When the AcBbA BcCaB → AcBbA CaAbC slide of an α-In2Se3-type In2S3 bilayer, upper layer fourfold side down, lower fourfold side up (εxx = εyy = +2%, atomic planes listed from the bottom, A/B/C for anions and a/b/c for cations) is calculated with r2SCAN+rVV10 (remark: not checked against measurements; a layer's own planes slip at some shifts, so it may keep its form only by symmetry; a change to the β form may be easier than sliding), the sliding barrier is 23.84 meV per unit cell and the sliding barrier per area is 1.769 meV/Å².
When the etch step (*O)2SiF2 + Cl2(g) → (*O)SiClF2 + *OCl (Cl2 breaking the Si-O back bond; once the site has reacted with 1 HF) on a-SiO2 surface with OH coverage of 4.1 nm⁻² (at the silicon atom that originally has 1.57 and 1.58 Å Si-F bonds and 1.60 and 1.61 Å Si-O bonds, losing the 1.60 Å bond, 1.45 nm² per cell) is calculated with RPBE//r2SCAN+rVV10 (remark: r2SCAN+rVV10 missed its lab check on barriers; a higher saddle may lie on the way; a lower path may exist; a spin crossing wasn't calculated; one patch of a glass that a learned potential made; one site of one small amorphous model; the surface is metastable, as it has a lower form), the activation barrier (from the adsorbed state) is 3.48 eV, the transition-state energy (relative to the separated reactants) is 3.58 eV, the reverse barrier is 2.20 eV and the overall barrier (largest rise from any state to a later one) is 3.58 eV.
We ran DFT-PBEsol on Hf (P63/mmc) (in shear on (10-10) along [-12-10], other stresses relaxed) (remark: the same calculation in r2SCAN missed its lab check) and found that its ideal shear strength (first peak of the true stress) is 4.03 GPa.
We ran harmonic transition-state theory on r2SCAN+rVV10//rev-vdW-DF2 on the reaction Mo((CH3)3CN)2* → Mo(CH3C(CH2)(CH3)N)((CH3)3CN)* + H* on Mo/Si-terminated tetragonal MoSi2(110) (remark: the same calculation in rev-vdW-DF2 missed its lab check on barriers) and found that its log10 of the forward rate constant in s⁻¹ (200 °C) is -3.1, its log10 of the forward rate constant in s⁻¹ (300 °C) is -0.4, its log10 of the forward rate constant in s⁻¹ (400 °C) is 1.5 and its log10 of the backward rate constant in s⁻¹ (300 °C, per site at unit coverages) is 2.1.
When randomly placed interstitial C atoms in NiAl (Pm-3m) (11.8 per 100 lattice sites, begun on the site that a DFT search chose) is calculated with DFT-PBEsol (remark: the interstitials may not be on their most stable site; many interstitials left their starting site; many defects may have changed form on relaxing; a cell changed shape, which a film might not allow; not fully relaxed), the change in energy per interstitial (if begun instead on the site that a learned potential chose) is 0.02 eV.
We ran optB88-vdW on rev-vdW-DF2 geometries on an ordered monolayer of the phosphonic acid C11H25O3P (R-PO(OH)2 → RPO3H* + H*, R = undecyl, H* on a surface anion) on adsorbate-free wurtzite-structure ZnO(10-10) (remark: not checked against measurements; a small difference, which magnifies errors; at one density or more, protons moved, so the layer isn't quite the equation's product) and found that its reaction energy per added molecule (on going from 2.39 to 2.98 per nm², negative if favourable) is -4.5 eV.
We ran HSE06 on r2SCAN geometries on an O atom (bonded to 2 Ga and 1 Zn at 1.81 to 1.92 Å) in amorphous Ga-Zn oxide (Ga:Zn = 2:1) (defect-free, quenched sample 7) (remark: such values missed their lab check; a learned potential made the glass) and found that its quadrupole coupling C_Q of ¹⁷O is 6.13 MHz.
When the aqueous cleavage of the Ga-N bond of Ga(OH)F(H2O)-NHGa(OH)2(H2O) (a cluster model of GaN) by HCl (3 further explicit waters, etchant at 1 mol/L, its parts already together, a path on which the metal first binds the new group) is calculated with LC-ωPBE-D3(BJ)/SMD//B3LYP-D4 (remark: this method missed its lab check; the change with temperature is unreliable; the metal has fewer neighbors than in many solids, so may react far more easily than its film; the metal may hold too few waters; ωB97M-V's barriers on metals are below measured ones; forms with a further bridge, which can be much lower, were left out), the log10 of the Eyring rate per bond in s⁻¹ (80 °C, 1 mol/L of preassociated etchant) is 3.7.
We ran r2SCAN with a full core hole on an O atom (of a hydroxyl; neighbours Ga at 1.88 Å (which has 4 O), Zn at 1.99 Å (4 O); H at 0.989 Å; 0.99 Å from the defect) at interstitial H (charge +1; as a hydroxyl; nearest metals Ga at 2.4 Å, Zn at 2.4 Å, Zn at 2.4 Å, Zn at 2.7 Å and Zn at 2.9 Å) in amorphous GaZnO_x (Ga/Zn = 1/2) (remark: such values missed their lab check; a learned potential made the glass; includes a lasting rearrangement of the glass) and found that its shift of the onset of the O K-edge absorption (relative to the same atom without the defect) is 1.78 eV and its shift of the centroid of the O K-edge absorption (relative to the same atom without the defect) is 0.96 eV.
We ran B3LYP-D4/C-PCM on the second intermediate (Int2) in aqueous HF2⁻ cleavage of the Si-Si bond in the SiH(SiH3)2-SiH3 silicon cluster model (1 further explicit water, etchant at 1 mol/L, associative path; at this point: with the bond broken and a new group on the center) and found that its Si-Si distance (bond to the leaving group) is 3.691 Å, its Si-F distance (new bond) is 1.679 Å and its angle between the new bond and the bond to the leaving group is 172 degrees.
We ran rev-vdW-DF2 on a substitutional Zr atom in the top layer of W(110) and found that its height of Zr above the clean surface's top atoms is 0.35 Å, its displacement of Zr from the lattice site is 0.35 Å, its distance from Zr to the nearest W is 2.84 Å, its Bader charge of Zr is 1.05 e and its largest displacement of a host atom is 0.08 Å.
We ran r2SCAN+rVV10 on rev-vdW-DF2 geometries on an ordered monolayer of the thiol C12H26S (R-SH → RS* + ½ H2, R = dodecyl) on adsorbate-free Nb(110) surface (areal density 4.34 nm⁻², 1-molecule supercell) (remark: this kind of calculation missed its lab check; such changes were mostly too negative) and found that its change in work function on coating is -2.28 eV.
When the etch step *SnBr + HBr(g) → *SnBr-Br + H (on 1 O) (HBr splitting its H-Br bond; once the site has reacted with 1 HBr) on bare SnO2 rutile (110) (in-plane cell area of 1.29 nm²) is calculated with r2SCAN+rVV10 (remark: not checked against measurements; a higher saddle may lie on the way; other bonds change too; sensitive to the slab's thickness; the product isn't quite the equation's; the saddle covers only a later part of the step; the saddle covers only part of the step), the reverse barrier is 0.42 eV.
We ran DFT-HSE06 on Zr on Y's site next to Zr on Y's site in cubic Y2O3 (Ia-3) (charge -1, spin 1/2, on the Y site with 6 O at a mean 2.28 Å and the Y site with 6 O at a mean 2.28 Å, about C1 symmetry, nucleus: Zr with 6 O at 2.10 to 2.81 Å, part of the defect, 3.49 Å from the atom with the most spin) and found that its net spin on the atom (in its Voronoi cell) is 0.005 electrons, its net s spin on the atom (in its PAW sphere) is 0.001 electrons and its net d spin on the atom (in its PAW sphere) is 0.003 electrons.
We ran DFT-r2SCAN on a Zn atom (bonded to 4 O at 1.93 to 2.05 Å) in a-InGaZnO (In:Ga:Zn = 3:1:1) (pristine, quenched model 7) (remark: such values missed their lab check; a learned potential made the glass) and found that its quadrupole coupling C_Q of ⁶⁷Zn is -19.7 MHz and its field-gradient asymmetry η is 0.82.
When an O atom (neighbours Ga at 1.85 Å (which has 4 O), Ga at 1.92 Å (4 O), Ga at 2.06 Å (4 O); 2.32 Å from the defect) at an O vacancy holding one H (charge +1; as H on metal; the missing O was bonded to 3 Ga and 1 Zn; nearest metals Ga at 1.8 Å, Ga at 2.0 Å, Ga at 2.4 Å, Zn at 2.6 Å and Ga at 3.6 Å) in amorphous In-Ga-Zn oxide (In:Ga:Zn = 1:4:1) is calculated with LAK on r2SCAN geometries (remark: such values missed their lab check; a learned potential made the glass), the quadrupole coupling C_Q of ¹⁷O is 5.70 MHz and the field-gradient asymmetry η is 0.64.